Calculated properties

compound  case  method  remark  segregation energy from its most stable site in bulk Cu (negative if bound) (most stable site) [eV]
Si at the Σ11 STGB (boundary plane (113), tilt axis [1-10]) in fcc Cu  1.18 solute atoms per nm²  DFT-PBEsol  the same calculation in r2SCAN missed its lab check  -0.09